DFT results

YVO4 (yttrium orthovanadate) in I41/amd, no. 141, electron carriers by PBEsol on HSE06 bands → density of states mass of all valleys at 300 K 1.1 m_e, effective density of states at 300 K 3.1 ×10¹⁹ per cm³, modelled Seebeck coefficient at 1e18 per cm3 at 300 K -460 μV/K, modelled highest power factor at 300 K 2.9 μW/(cm K²), electronic permittivity 3.80, static permittivity 11.5
CuAu-ordered GaAs0.5P0.5 in P-4m2, no. 115, holes by PBEsol on HSE06 bands+SOC → density of states mass of all valleys at 300 K 0.50 m_e, effective density of states at 300 K 0.89 ×10¹⁹ per cm³, modelled Seebeck coefficient at 1e18 per cm3 at 300 K 390 μV/K, modelled highest power factor at 300 K 23 μW/(cm K²), electronic permittivity 10.3, static permittivity 12.4
zinc-blende aluminum antimonide, electron carriers by PBEsol on HSE06 bands+SOC (remark: The power factor isn't converged with the carriers' mesh of wavevectors) → density of states mass of all valleys at 300 K 1.3 m_e, effective density of states at 300 K 3.9 ×10¹⁹ per cm³, modelled Seebeck coefficient at 1e18 per cm3 at 300 K -460 μV/K, modelled highest power factor at 300 K 48 μW/(cm K²), electronic permittivity 10.5, static permittivity 11.8
ordered Mg0.75Cd0.25Te in P-43m, no. 215, electron carriers by PBEsol on HSE06 bands+SOC → density of states mass of all valleys at 300 K 0.18 m_e, effective density of states at 300 K 0.19 ×10¹⁹ per cm³, modelled Seebeck coefficient at 1e18 per cm3 at 300 K -250 μV/K, modelled highest power factor at 300 K 4.8 μW/(cm K²), electronic permittivity 5.40, static permittivity 7.9
BeO (beryllium oxide) in P42/mnm, no. 136, holes by PBEsol on HSE06 bands+SOC (remark: The power factor isn't converged with the carriers' mesh of wavevectors) → density of states mass of all valleys at 300 K 3.6 m_e, effective density of states at 300 K 17 ×10¹⁹ per cm³, modelled Seebeck coefficient at 1e18 per cm3 at 300 K 580 μV/K, modelled highest power factor at 300 K 45 μW/(cm K²), electronic permittivity 2.80, static permittivity 6.8
SrCu2O2 in I41/amd, no. 141, electron carriers by PBEsol on HSE06 bands+SOC → density of states mass of all valleys at 300 K 0.30 m_e, effective density of states at 300 K 0.41 ×10¹⁹ per cm³, modelled Seebeck coefficient at 1e18 per cm3 at 300 K -320 μV/K, modelled highest power factor at 300 K 3.8 μW/(cm K²), electronic permittivity 5.10, static permittivity 14.4
hexagonal cadmium sulphide, electron carriers by PBEsol on HSE06 bands → density of states mass of all valleys at 300 K 0.17 m_e, effective density of states at 300 K 0.18 ×10¹⁹ per cm³, modelled Seebeck coefficient at 1e18 per cm3 at 300 K -230 μV/K, modelled highest power factor at 300 K 3.9 μW/(cm K²), electronic permittivity 5.30, static permittivity 8.8
stannite Cu2ZnGeS4 in I-42m, holes by PBEsol on HSE06 bands+SOC → density of states mass of all valleys at 300 K 1.2 m_e, effective density of states at 300 K 3.1 ×10¹⁹ per cm³, modelled Seebeck coefficient at 1e18 per cm3 at 300 K 500 μV/K, modelled highest power factor at 300 K 21 μW/(cm K²), electronic permittivity 7.50, static permittivity 10.0